| crystal | method | remark | log10 of the rate constant in cm³ molecule⁻¹ s⁻¹ (100 °C, high-pressure limit) | log10 of the rate constant in cm³ molecule⁻¹ s⁻¹ (200 °C, high-pressure limit) | log10 of the rate constant in cm³ molecule⁻¹ s⁻¹ (300 °C, high-pressure limit) | log10 of the rate constant in cm³ molecule⁻¹ s⁻¹ (400 °C, high-pressure limit) |
|---|---|---|---|---|---|---|
| the gas-phase abstraction Nb(CH3)3Cl2 + H → Nb(CH3)3Cl + HCl | transition-state theory with Eckart tunneling on PW6B95-D3(BJ)//ωB97X-D3(BJ) | not checked against measurements | -12.5 | -12.0 | -11.6 | -11.4 |